Calculated properties

crystal  symmetry  method  remark  electron effective mass m* [m0]
rhombohedral Hg2SnTe5Zn2  R3m  r2SCAN+D3(BJ)  doubtful  0.65
SrLaS2F  P4/nmm  r2SCAN+SOC  -  0.48
tetragonal BeS2Zn  P-4m2  PBEsol+D3(BJ)  -  0.40
MgLaCuP2  P3m1  WC  -  0.50
hexagonal Ca4Nb2Se9  P63/m  r²SCAN  -  0.74
cubic Cs2H6KRh  Fm-3m  GGA-PBEsol  -  0.81
BiGaWO6  P312  r2SCAN+D3(BJ)  -  0.73
rhombohedral BIN2Sr2  R-3m  LDA  -  0.37
rhombohedral Cl6PdRa  R-3m  LAK  doubtful  0.60
MgGa2Se2Te2  C2  GGA-PBEsol  -  0.17
monoclinic BaO6PdTe2  C2/c  r²SCAN  doubtful  3.82
triclinic F10HgIn2Zn  P-1  MGGAC  -  0.49
trigonal HgMn3Se3Te  P3m1  HSE  not the ground state  0.10
monoclinic S2Se4Sn2Te  C2  SCAN  -  0.48
rhombohedral BrCa4IN2  R-3m  TM  -  0.55
rhombohedral HgMg3SeTe3  R3m  LDA  -  0.12